[PW91] HfZr₂Sn₃N₈ [C2/m, No. 12] (remark: doubtful: it includes the strain energy of another functional's geometry): mixing enthalpy with respect to R3̄m Hf₃Sn₃N₈ and R3̄m Zr₃Sn₃N₈ = 0.359 meV per atom